First-principles data

- monoclinic LaLu5ScAlO12 (Cm, monoclinic): HSE06 (remark: doubtful: it includes the strain energy of another functional's geometry) energy of mixing from LaLu5Al2O12 and LaLu5Sc2O12 in the Cm structure 24.66 meV/atom